crystal; space group; theory; calculated band gap [eV]
In5PtCa; P4/mmm, No. 123; PBEsol; 0.00
Sr4SbBiO; I4mm; r2SCAN; 1.36